Computed values

formula; symmetry; functional; calculated band gap [eV]
orthorhombic AgC2N3; Pnma; DFT-HSE06; 4.76